Relaxed structures from a DFT study of these cases:
- an O vacancy with added 2 F near the interface of nitrided SiO2 on the polar faces of 4H-SiC
- an O vacancy near the interface of nitrided SiO2 on the polar faces of 4H-SiC

They can include metastable forms and reference structures, such as a clean host or a free molecule. Learned potentials proposed many of the starting structures, and made any amorphous part.

A periodic cell (C83F2H3N13O61Si122, charge -2), relaxed in r2SCAN:
284
Lattice="11.0972 0 0 -0.4268 11.089 0 -0.4669 -0.38 26.8402" pbc="T T T"
C 7.969 0.725 0.568
C 2.026 2.07 0.706
C 3.3 7.303 0.718
C 0.195 7.95 0.718
C 10.117 2.936 0.811
C 6.259 6.56 0.764
Si 7.995 7.076 0.768
N 4.999 1.394 0.931
C 1.193 5.069 0.868
N 8.361 8.894 0.908
N 5.4 9.575 0.895
N 2.442 10.257 0.946
N 10.544 10.988 0.91
N 7.093 3.635 0.971
N 4.174 4.3 0.966
N 9.25 5.789 1.055
Si 9.721 1.143 1.321
Si 5.854 4.894 1.347
Si 5.074 7.805 1.303
Si 1.992 8.549 1.339
Si 10.014 9.301 1.312
Si 7.087 10.03 1.288
Si 1.572 0.333 1.365
Si 6.673 1.944 1.357
Si 3.76 2.618 1.365
Si 0.751 3.341 1.424
Si 2.938 5.526 1.416
Si 4.143 10.757 1.373
Si 8.76 4.152 1.458
Si -0.203 6.251 1.49
C 9.671 1.14 3.229
C 4.97 7.806 3.24
C 1.985 8.509 3.242
C 10.116 9.251 3.226
C 7.112 10.045 3.215
C 1.571 0.39 3.259
C 6.697 1.871 3.253
C 3.703 2.605 3.266
C 0.736 3.342 3.297
C 8.818 4.089 3.323
C 5.843 4.841 3.279
C 2.871 5.577 3.296
C -0.13 6.295 3.338
C 7.976 7.069 3.328
C 4.128 10.749 3.265
Si 6.715 8.273 3.841
Si 8.822 10.487 3.849
Si 6.265 0.151 3.884
Si 3.28 0.885 3.891
Si 0.288 1.613 3.883
Si 8.393 2.365 3.894
Si 5.423 3.125 3.882
Si 2.446 3.845 3.905
Si 10.529 4.572 3.923
Si 7.543 5.383 3.89
Si 4.587 6.08 3.89
Si 1.578 6.795 3.905
Si 9.633 7.535 3.886
Si 3.706 9.015 3.874
Si 0.707 9.743 3.871
C 6.261 0.148 5.795
C 3.278 0.884 5.795
C 0.289 1.614 5.784
C 8.4 2.352 5.796
C 5.42 3.102 5.791
C 2.436 3.842 5.801
C 10.538 4.575 5.812
C 7.543 5.32 5.81
C 4.571 6.07 5.798
C 1.581 6.799 5.807
C 9.692 7.547 5.807
C 6.678 8.298 5.788
C 3.695 9.018 5.793
C 0.718 9.746 5.78
C 8.826 10.484 5.767
Si 1.571 0.377 6.392
Si 9.677 1.112 6.389
Si 6.692 1.868 6.41
Si 3.719 2.61 6.402
Si 0.724 3.343 6.401
Si 8.815 4.092 6.398
Si 5.846 4.832 6.409
Si 2.871 5.572 6.406
Si -0.138 6.316 6.403
Si 7.969 7.056 6.387
Si 4.988 7.794 6.408
Si 1.997 8.521 6.417
Si 10.108 9.258 6.405
Si 7.113 10 6.401
Si 4.129 10.738 6.41
C 1.574 0.369 8.284
C 9.68 1.109 8.28
C 6.696 1.868 8.314
C 3.723 2.608 8.294
C 0.727 3.339 8.295
C 8.819 4.091 8.286
C 5.837 4.825 8.316
C 2.867 5.565 8.299
C -0.141 6.31 8.294
C 7.972 7.048 8.312
C 4.981 7.78 8.317
C 1.994 8.515 8.328
C 10.11 9.266 8.314
C 7.117 10.001 8.311
C 4.129 10.733 8.32
Si -0.127 -0.102 8.929
Si 7.976 0.632 8.93
Si 4.988 1.371 8.935
Si 2.025 2.083 8.882
Si 10.083 2.842 8.863
Si 7.121 3.598 8.931
Si 4.136 4.332 8.942
Si 1.153 5.098 8.885
Si 9.256 5.809 8.924
Si 6.265 6.55 8.935
Si 3.279 7.282 8.95
Si 0.281 8.024 8.945
Si 8.402 8.773 8.931
Si 5.411 9.497 8.941
Si 2.42 10.238 8.949
C 10.077 2.836 10.722
C -0.118 -0.095 10.844
C 7.979 0.634 10.838
C 4.983 1.367 10.841
C 2.035 2.069 10.752
C 7.128 3.597 10.837
C 1.154 5.104 10.754
C 9.262 5.8 10.84
C 6.267 6.544 10.845
C 8.407 8.779 10.838
C 4.137 4.329 10.863
C 3.27 7.271 10.867
C 0.271 8.017 10.865
C 5.405 9.484 10.852
C 2.414 10.229 10.871
Si 0.722 3.334 11.152
Si 9.699 1.144 11.436
Si 6.691 1.872 11.442
Si 8.855 4.063 11.436
Si 7.982 7.048 11.436
Si 1.58 0.395 11.497
Si 3.694 2.6 11.46
Si 5.856 4.822 11.479
Si 2.831 5.541 11.482
Si -0.13 6.275 11.484
Si 4.977 7.749 11.49
Si 1.976 8.494 11.486
Si 10.111 9.281 11.471
Si 7.111 9.998 11.451
Si 4.131 10.725 11.46
C 0.723 3.324 12.881
C 9.716 1.167 13.344
C 6.675 1.877 13.318
C 7.994 7.057 13.308
C 7.104 10.003 13.345
C 3.677 2.606 13.377
C 8.891 4.043 13.365
C 5.895 4.826 13.408
C 2.806 5.5 13.42
C -0.137 6.25 13.45
C 4.96 7.714 13.421
C 1.963 8.482 13.379
C 10.111 9.312 13.387
C 4.129 10.707 13.358
C 1.584 0.415 13.498
Si 6.249 0.151 13.947
Si 0.349 1.836 13.904
Si 8.396 2.351 13.937
Si 2.202 3.735 13.89
Si -0.386 4.38 13.903
Si 7.659 5.329 13.93
Si 3.68 8.977 13.931
Si 8.8 10.546 13.943
Si 3.324 0.881 14.009
Si 5.41 3.116 13.989
Si 4.527 5.95 14.049
Si 9.676 7.585 13.955
Si 6.691 8.257 13.973
Si 1.558 6.73 14.088
Si 0.718 9.743 14.071
C 0.725 3.302 15.203
O 7.981 5.457 15.54
H 6.707 8.251 15.456
O 3.625 0.944 15.641
O 8.376 2.171 15.582
O 3.498 8.931 15.559
O 8.555 10.718 15.583
N 6.296 0.388 15.698
O 4.455 5.628 15.683
N 9.531 7.79 15.67
N 5.349 3.072 15.753
N 0.755 9.437 15.824
N 1.627 6.796 15.876
Si 7.92 0.725 16.2
Si 5.046 1.435 16.299
H 0.709 3.279 16.293
Si 2.143 8.436 16.302
Si 8.993 6.348 16.434
Si 4.965 4.461 16.712
O 10.349 5.462 16.747
Si -0.6 8.79 16.703
Si 0.615 6.264 17.205
O 6.108 5.191 17.583
O 8.18 6.861 17.706
O 0.042 7.7 17.738
O 7.938 0.793 17.781
O 2.611 8.431 17.83
O 9.814 9.721 17.835
O 4.907 1.473 17.918
O 3.946 3.894 17.884
Si 6.871 6.296 18.459
O 1.171 5.667 18.632
Si 4.038 2.547 18.802
O 5.948 7.589 18.768
O 0.297 0.659 18.907
O 2.546 1.979 19.049
Si 7.657 0.313 19.291
O 6.056 10.277 19.339
Si 10.05 10.447 19.259
Si 2.487 8.845 19.374
O 2.098 10.416 19.393
Si 1.746 0.727 19.642
O 7.494 5.497 19.694
Si 5.554 8.782 19.796
O 8.595 10.753 19.816
O 10.117 6.189 20.049
Si 0.657 6.388 20.048
O 3.959 8.755 20.02
O 7.51 1.689 20.123
O 1.435 7.836 20.089
O 4.712 2.714 20.254
Si 8.795 5.424 20.647
O -0.335 9.775 20.59
O 9.051 3.822 20.898
O 1.449 0.815 21.243
O 6.25 8.4 21.186
Si 8.051 2.622 21.353
O 1.065 5.742 21.467
Si 5.306 2.423 21.733
O 6.675 3.27 21.919
Si 0.26 10.6 21.888
O 5.647 0.856 22.045
O 8.277 6.15 21.955
O 7.677 10.295 22.222
O 8.771 1.716 22.481
F 4.908 5.719 22.474
Si 6.648 9.106 22.572
O 1.33 9.828 22.823
O 10.584 -0.08 22.858
O 4.28 2.713 22.912
O 2.378 4.293 23.02
Si 1.571 5.669 22.999
Si 9.026 0.221 23.065
O 5.357 9.711 23.318
O 2.456 6.948 23.43
Si 5.354 0.162 23.498
Si 7.954 6.571 23.469
O 7.32 8.039 23.525
O 3.778 0.205 23.765
Si 3.402 3.523 23.974
Si 5.267 5.751 24.036
O 6.858 5.54 24.077
O 9.414 6.699 24.067
O 0.506 5.517 24.176
Si 2.127 10.335 24.161
O 8.643 -0.052 24.622
O 4.739 7.184 24.581
O 6.172 0.823 24.743
O 4.421 4.546 24.715
Si 3.157 7.503 24.788
O 2.756 9.061 24.914
O 2.599 2.608 25.027
O 1.586 0.16 25.083
Si 10.36 5.955 25.102
O -0.056 2.218 25.211
O 8.269 2.313 25.327
Si 7.605 0.825 25.544
O 9.73 4.497 25.484
Si 1.423 1.678 25.673
Si 9.691 2.917 25.842
F 7.916 6.794 26.016
O 2.645 6.728 26.113
O -0.282 7.126 26.153
H 0.786 4.682 26.616

A periodic cell (C83F2H3N13O61Si122), relaxed in HSE06:
284
Lattice="11.0972 0 0 -0.4268 11.089 0 -0.4669 -0.38 26.8402" pbc="T T T"
C 7.996 0.699 0.566
C 2.039 2.059 0.732
C 3.329 7.298 0.713
C 0.225 7.941 0.689
C 10.138 2.934 0.832
C 6.348 6.561 0.816
N 5.018 1.381 0.95
C 1.23 5.059 0.885
N 8.391 8.793 0.916
N 5.418 9.569 0.906
N 10.557 10.971 0.923
N 7.109 3.614 0.989
N 4.207 4.288 0.985
N 9.263 5.829 1.036
N 2.464 10.253 0.965
Si 9.739 1.131 1.334
Si 2.012 8.55 1.339
Si 10.064 9.289 1.312
Si 7.117 10.011 1.284
Si 1.59 0.325 1.383
Si 6.694 1.906 1.37
Si 3.771 2.593 1.379
Si 0.777 3.332 1.446
Si 5.854 4.783 1.437
Si 2.963 5.521 1.44
Si 8.073 7.089 1.434
Si 5.035 7.873 1.361
Si 4.151 10.763 1.39
Si 8.788 4.138 1.458
Si -0.143 6.25 1.488
C 9.694 1.134 3.233
C 2.006 8.498 3.239
C 10.14 9.239 3.224
C 7.141 10.033 3.208
C 1.59 0.381 3.268
C 6.722 1.862 3.258
C 3.723 2.598 3.272
C 0.757 3.336 3.31
C 8.842 4.091 3.32
C 5.868 4.841 3.307
C 2.895 5.569 3.308
C -0.107 6.29 3.336
C 7.99 7.063 3.302
C 5.002 7.787 3.251
C 4.152 10.739 3.273
Si 6.287 0.146 3.895
Si 3.298 0.876 3.907
Si 0.311 1.607 3.899
Si 8.418 2.355 3.905
Si 5.438 3.098 3.906
Si 2.465 3.834 3.925
Si 10.559 4.563 3.937
Si 7.567 5.333 3.936
Si 4.593 6.068 3.924
Si 1.604 6.79 3.921
Si 9.703 7.541 3.922
Si 6.712 8.305 3.889
Si 3.716 9.015 3.891
Si 0.735 9.739 3.885
Si 8.851 10.488 3.862
C 6.285 0.141 5.793
C 3.299 0.878 5.797
C 0.309 1.609 5.788
C 8.421 2.353 5.794
C 5.442 3.099 5.794
C 2.456 3.838 5.806
C 10.558 4.572 5.812
C 7.565 5.328 5.813
C 4.589 6.066 5.806
C 1.598 6.794 5.808
C 9.698 7.54 5.804
C 6.705 8.287 5.788
C 3.717 9.01 5.79
C 0.736 9.738 5.781
C 8.846 10.481 5.764
Si 1.59 0.372 6.404
Si 9.698 1.112 6.4
Si 6.715 1.864 6.422
Si 3.737 2.605 6.416
Si 0.745 3.337 6.414
Si 8.841 4.087 6.412
Si 5.86 4.827 6.429
Si 2.884 5.566 6.422
Si -0.119 6.307 6.417
Si 7.988 7.053 6.428
Si 5.002 7.788 6.427
Si 2.015 8.516 6.432
Si 10.127 9.261 6.418
Si 7.138 10.003 6.416
Si 4.149 10.734 6.422
C 1.59 0.367 8.281
C 9.696 1.106 8.276
C 6.712 1.866 8.309
C 3.74 2.607 8.292
C 0.743 3.339 8.294
C 8.833 4.092 8.282
C 5.854 4.824 8.314
C 2.884 5.565 8.298
C -0.127 6.312 8.291
C 7.988 7.047 8.317
C 4.998 7.78 8.315
C 2.011 8.514 8.326
C 10.126 9.263 8.309
C 7.133 9.998 8.306
C 4.146 10.73 8.315
Si -0.111 -0.103 8.936
Si 7.992 0.633 8.935
Si 5.003 1.37 8.94
Si 2.041 2.081 8.887
Si 10.098 2.84 8.866
Si 7.137 3.596 8.937
Si 4.15 4.33 8.95
Si 1.17 5.099 8.891
Si 9.274 5.807 8.935
Si 6.278 6.549 8.947
Si 8.419 8.775 8.941
Si 5.426 9.498 8.948
Si 3.293 7.282 8.959
Si 0.297 8.024 8.955
Si 2.435 10.238 8.956
C 2.049 2.069 10.745
C 10.088 2.837 10.713
C 1.169 5.111 10.75
C -0.106 -0.095 10.839
C 7.992 0.636 10.829
C 4.996 1.369 10.832
C 7.142 3.6 10.829
C 9.275 5.803 10.834
C 6.278 6.547 10.839
C 8.418 8.782 10.832
C 5.418 9.486 10.845
C 4.151 4.331 10.854
C 3.283 7.272 10.863
C 0.281 8.02 10.86
C 2.426 10.231 10.864
Si 0.735 3.337 11.14
Si 9.712 1.146 11.435
Si 6.704 1.876 11.437
Si 8.869 4.066 11.438
Si 7.994 7.05 11.434
Si 1.592 0.397 11.501
Si 3.708 2.603 11.458
Si 5.868 4.824 11.476
Si 2.848 5.542 11.489
Si -0.118 6.278 11.489
Si 4.989 7.753 11.493
Si 1.987 8.497 11.485
Si 10.121 9.283 11.476
Si 7.123 10.002 11.451
Si 4.143 10.727 11.457
C 0.734 3.331 12.863
C 9.728 1.173 13.332
C 6.686 1.887 13.303
C 7.999 7.061 13.296
C 7.111 10.011 13.334
C 4.137 10.711 13.344
C 3.689 2.615 13.363
C 8.904 4.052 13.356
C 5.906 4.833 13.387
C 2.825 5.503 13.423
C -0.129 6.253 13.439
C 4.969 7.722 13.413
C 1.966 8.485 13.368
C 10.112 9.314 13.383
C 1.591 0.418 13.485
Si 6.257 0.162 13.934
Si 0.36 1.842 13.887
Si 8.407 2.358 13.923
Si 2.212 3.737 13.878
Si -0.372 4.383 13.893
Si 7.663 5.334 13.918
Si 3.682 8.983 13.925
Si 8.803 10.557 13.942
Si 3.334 0.89 13.99
Si 5.423 3.129 13.983
Si 9.676 7.584 13.956
Si 6.7 8.266 13.964
Si 4.552 5.96 14.051
Si 1.565 6.733 14.076
Si 0.717 9.744 14.065
C 0.737 3.301 15.176
H 6.714 8.265 15.444
O 7.944 5.462 15.532
O 3.478 8.939 15.546
O 3.637 0.97 15.609
O 8.387 2.189 15.561
O 8.548 10.742 15.576
N 6.3 0.41 15.673
N 5.377 3.103 15.743
O 4.548 5.668 15.689
N 9.495 7.783 15.667
N 0.732 9.426 15.809
N 1.624 6.793 15.852
Si 7.916 0.755 16.186
Si 5.055 1.462 16.268
H 0.723 3.272 16.264
Si 2.124 8.433 16.283
Si 8.973 6.328 16.429
Si 5.01 4.49 16.73
O 10.345 5.45 16.682
Si -0.624 8.778 16.693
Si 0.598 6.255 17.163
O 6.104 5.18 17.719
O 8.203 6.767 17.75
O 0.024 7.682 17.71
O 7.894 0.866 17.765
O 3.915 3.911 17.819
O 2.582 8.416 17.809
O 9.778 9.693 17.83
O 4.887 1.491 17.876
Si 6.858 6.354 18.533
O 1.137 5.65 18.589
Si 3.973 2.554 18.714
O 5.947 7.682 18.707
O 0.241 0.666 18.84
O 2.485 1.969 18.914
Si 9.991 10.472 19.224
Si 7.599 0.378 19.267
Si 2.443 8.846 19.343
O 6.001 10.341 19.32
O 2.028 10.408 19.346
Si 1.697 0.735 19.55
O 8.969 -0.274 19.771
Si 5.51 8.843 19.75
O 7.416 5.826 19.947
Si 0.646 6.372 20
O 3.918 8.785 19.985
O 7.402 1.722 20.136
O 10.107 6.194 20.079
O 1.402 7.829 20.069
O 4.61 2.707 20.175
O -0.399 9.833 20.575
Si 8.781 5.527 20.762
O 8.852 3.899 20.905
O 1.425 0.87 21.154
O 6.189 8.473 21.161
Si 7.855 2.699 21.356
O 1.121 5.658 21.374
Si 5.064 2.508 21.701
Si 0.202 10.703 21.831
O 6.452 3.327 21.904
O 5.443 0.992 22.15
F 4.443 5.757 22.168
O 8.611 6.177 22.223
O 7.633 10.389 22.174
O 8.588 1.829 22.514
Si 6.616 9.196 22.521
O 3.831 2.899 22.652
O 10.525 0.106 22.77
O 1.246 9.935 22.806
Si 8.962 0.333 23.009
Si 1.192 5.709 22.978
O 5.354 9.798 23.316
O 1.72 4.263 23.435
Si 7.764 6.598 23.516
O 2.174 6.857 23.518
O 7.328 8.131 23.456
Si 5.29 0.214 23.561
O 6.5 5.619 23.67
Si 4.923 5.816 23.679
O -0.19 6.025 23.736
O 3.733 0.192 23.905
Si 3.081 3.56 23.907
Si 2.034 10.343 24.169
O 4.527 7.254 24.305
O 4.143 4.643 24.479
O 8.618 0.01 24.576
Si 2.987 7.492 24.746
O 6.141 0.871 24.796
O 8.626 6.531 24.861
O 2.563 9.023 24.913
O 2.609 2.528 25.056
Si 10.108 6.02 25.133
O 1.513 0.111 25.152
O -0.066 2.134 25.241
O 8.271 2.354 25.382
Si 7.601 0.857 25.526
O 9.966 4.45 25.528
Si 1.415 1.633 25.698
Si 9.731 2.89 25.857
O 2.718 6.714 26.141
O -0.26 7.109 26.138
F 5.963 6.124 26.254
H 0.799 4.681 26.636

A periodic cell (C83F2H3N13O61Si122, charge -1, net moment 1 μB), relaxed in HSE06:
284
Lattice="11.0972 0 0 -0.4268 11.089 0 -0.4669 -0.38 26.8402" pbc="T T T"
C 8.006 0.681 0.577
C 2.044 2.051 0.728
C 3.325 7.289 0.737
C 0.22 7.938 0.704
C 10.152 2.924 0.841
Si 5.889 4.793 0.88
C 1.224 5.06 0.896
N 8.401 8.797 0.917
N 5.42 9.575 0.911
N 10.565 10.965 0.93
N 5.03 1.383 0.96
N 7.182 3.548 1.032
N 4.156 4.272 0.959
N 9.262 5.818 1.04
C 6.345 6.621 0.962
N 2.47 10.249 0.97
Si 9.747 1.124 1.34
Si 10.065 9.286 1.324
Si 7.122 10.004 1.288
Si 1.597 0.321 1.387
Si 6.714 1.899 1.396
Si 3.777 2.602 1.38
Si 0.785 3.328 1.449
Si 2.969 5.505 1.45
Si 8.059 7.085 1.42
Si 5.045 7.868 1.365
Si 2.015 8.545 1.351
Si 4.16 10.767 1.398
Si 8.795 4.119 1.48
Si -0.15 6.243 1.498
C 9.699 1.13 3.24
C 2.005 8.5 3.249
C 10.144 9.24 3.235
C 7.143 10.03 3.214
C 1.596 0.382 3.273
C 6.726 1.851 3.276
C 3.727 2.599 3.272
C 0.763 3.334 3.315
C 8.855 4.09 3.336
C 5.876 4.845 3.257
C 2.899 5.567 3.315
C -0.102 6.29 3.346
C 8.007 7.067 3.306
C 4.992 7.801 3.265
C 4.153 10.74 3.281
Si 6.289 0.145 3.9
Si 3.306 0.884 3.905
Si 0.315 1.607 3.899
Si 8.42 2.357 3.906
Si 5.454 3.141 3.864
Si 2.474 3.835 3.922
Si 10.562 4.563 3.942
Si 7.537 5.328 3.899
Si 4.628 6.046 3.886
Si 1.612 6.786 3.921
Si 9.704 7.538 3.925
Si 6.713 8.296 3.881
Si 3.717 9.016 3.897
Si 0.737 9.741 3.887
Si 8.851 10.485 3.863
C 6.285 0.138 5.8
C 3.301 0.879 5.8
C 0.311 1.61 5.792
C 8.424 2.352 5.799
C 5.444 3.099 5.782
C 2.459 3.838 5.808
C 10.564 4.572 5.82
C 7.571 5.329 5.804
C 4.59 6.067 5.797
C 1.6 6.795 5.812
C 9.703 7.541 5.811
C 6.707 8.285 5.789
C 3.714 9.013 5.799
C 0.737 9.74 5.786
C 8.847 10.481 5.77
Si 1.593 0.374 6.4
Si 9.699 1.112 6.397
Si 6.712 1.867 6.41
Si 3.746 2.608 6.404
Si 0.75 3.339 6.411
Si 8.84 4.091 6.402
Si 5.863 4.828 6.405
Si 2.893 5.568 6.411
Si -0.115 6.307 6.414
Si 7.989 7.047 6.416
Si 5.002 7.783 6.415
Si 2.016 8.516 6.43
Si 10.128 9.26 6.416
Si 7.138 9.999 6.412
Si 4.149 10.735 6.42
C 1.591 0.367 8.283
C 9.697 1.106 8.278
C 6.712 1.866 8.307
C 3.741 2.607 8.29
C 0.744 3.339 8.296
C 8.834 4.092 8.28
C 5.855 4.824 8.307
C 2.885 5.565 8.296
C -0.126 6.312 8.293
C 7.988 7.047 8.316
C 4.998 7.78 8.313
C 2.01 8.513 8.329
C 10.126 9.263 8.312
C 7.134 9.997 8.308
C 4.145 10.731 8.318
Si -0.111 -0.102 8.932
Si 7.991 0.633 8.928
Si 5.004 1.371 8.933
Si 2.043 2.082 8.881
Si 10.097 2.841 8.86
Si 7.136 3.598 8.927
Si 4.152 4.331 8.939
Si 1.171 5.099 8.886
Si 9.273 5.807 8.928
Si 6.277 6.548 8.936
Si 8.418 8.774 8.935
Si 5.426 9.496 8.941
Si 3.294 7.281 8.952
Si 0.296 8.024 8.951
Si 2.435 10.238 8.952
C 2.048 2.069 10.744
C 10.086 2.837 10.712
C 1.167 5.111 10.749
C -0.108 -0.095 10.838
C 7.99 0.636 10.827
C 4.994 1.368 10.83
C 7.14 3.6 10.825
C 9.273 5.802 10.832
C 6.276 6.547 10.836
C 8.417 8.781 10.831
C 5.416 9.485 10.844
C 4.149 4.332 10.851
C 3.281 7.273 10.862
C 0.279 8.019 10.861
C 2.423 10.23 10.864
Si 0.734 3.337 11.134
Si 9.71 1.146 11.429
Si 6.702 1.876 11.429
Si 3.706 2.604 11.45
Si 8.866 4.066 11.431
Si 7.991 7.049 11.427
Si 7.121 10.001 11.443
Si 1.59 0.397 11.494
Si 5.866 4.824 11.468
Si 2.846 5.542 11.482
Si -0.121 6.278 11.482
Si 4.987 7.753 11.486
Si 1.985 8.496 11.48
Si 10.118 9.283 11.47
Si 4.141 10.726 11.45
C 0.731 3.33 12.859
C 9.725 1.173 13.33
C 6.682 1.886 13.298
C 7.995 7.06 13.293
C 7.108 10.01 13.33
C 4.133 10.71 13.34
C 3.685 2.615 13.358
C 8.9 4.052 13.354
C 5.902 4.832 13.383
C 2.82 5.502 13.421
C -0.134 6.253 13.437
C 4.965 7.721 13.411
C 1.962 8.484 13.367
C 10.107 9.314 13.382
C 1.586 0.417 13.481
Si 6.253 0.161 13.924
Si 0.356 1.842 13.882
Si 8.403 2.358 13.917
Si 2.208 3.736 13.872
Si -0.376 4.383 13.888
Si 7.658 5.333 13.912
Si 3.678 8.982 13.921
Si 8.799 10.557 13.937
Si 3.329 0.888 13.98
Si 5.419 3.128 13.974
Si 4.548 5.96 14.045
Si 9.671 7.584 13.951
Si 6.696 8.266 13.958
Si 1.559 6.731 14.072
Si 0.713 9.744 14.06
C 0.733 3.301 15.173
H 6.711 8.265 15.438
O 7.931 5.463 15.529
O 3.472 8.935 15.544
O 3.63 0.967 15.6
O 8.38 2.19 15.557
O 8.543 10.743 15.573
N 6.295 0.406 15.664
N 5.373 3.099 15.736
O 4.54 5.665 15.684
N 9.485 7.785 15.664
N 0.725 9.426 15.807
N 1.612 6.791 15.852
Si 7.909 0.756 16.179
Si 5.048 1.457 16.254
H 0.719 3.273 16.261
Si 2.116 8.431 16.277
Si 8.957 6.332 16.426
Si 5.001 4.485 16.721
O 10.328 5.453 16.683
Si -0.633 8.782 16.688
Si 0.582 6.258 17.161
O 6.09 5.177 17.715
O 8.181 6.772 17.744
O 0.009 7.684 17.708
O 7.879 0.87 17.759
O 3.904 3.902 17.807
O 2.572 8.413 17.805
O 9.77 9.697 17.827
O 4.872 1.477 17.86
Si 6.836 6.356 18.529
O 1.109 5.655 18.593
Si 3.958 2.54 18.695
O 5.917 7.68 18.7
O 0.215 0.677 18.838
O 2.464 1.968 18.892
Si 9.971 10.477 19.223
Si 7.574 0.375 19.258
Si 2.422 8.851 19.336
O 5.975 10.34 19.299
O 2.004 10.412 19.326
Si 1.675 0.739 19.54
Si 5.488 8.844 19.745
O 8.515 10.807 19.759
O 7.388 5.833 19.945
Si 0.609 6.387 19.998
O 3.895 8.792 19.984
O 7.369 1.712 20.133
O 4.606 2.671 20.149
O 10.069 6.194 20.078
O 1.369 7.843 20.055
O -0.419 9.847 20.576
Si 8.747 5.518 20.766
O 8.807 3.887 20.892
O 1.415 0.877 21.143
O 6.183 8.484 21.147
Si 7.81 2.691 21.359
O 1.081 5.693 21.375
Si 5.02 2.481 21.69
Si 0.186 10.718 21.832
O 6.401 3.317 21.896
F 4.511 5.939 22.084
O 5.419 0.981 22.166
O 8.573 6.137 22.237
O 7.643 10.372 22.175
O 8.544 1.822 22.512
Si 6.617 9.187 22.519
O 3.732 2.857 22.568
O 10.512 0.137 22.761
O 1.229 9.944 22.799
Si 8.945 0.335 23.019
Si 1.134 5.7 22.983
O 5.355 9.787 23.311
O 1.572 4.199 23.36
O 7.314 8.105 23.443
Si 7.728 6.565 23.534
O 2.175 6.792 23.534
Si 5.285 0.198 23.581
Si 4.879 5.849 23.627
O 6.451 5.608 23.693
O -0.23 6.067 23.746
Si 2.965 3.535 23.81
O 3.728 0.156 23.924
Si 2.014 10.324 24.177
O 3.967 4.699 24.266
O 4.519 7.245 24.368
O 8.605 -0.002 24.578
O 6.14 0.853 24.804
Si 2.961 7.455 24.771
O 8.583 6.501 24.881
O 2.513 8.984 24.898
O 2.567 2.517 24.994
O 1.498 0.097 25.153
O -0.081 2.115 25.242
Si 10.078 6.017 25.157
O 8.278 2.337 25.379
Si 7.599 0.849 25.549
O 9.971 4.438 25.515
Si 1.402 1.625 25.698
Si 9.728 2.881 25.872
F 5.557 4.393 26.098
O -0.289 7.113 26.146
O 2.685 6.694 26.165
H 0.799 4.683 26.647
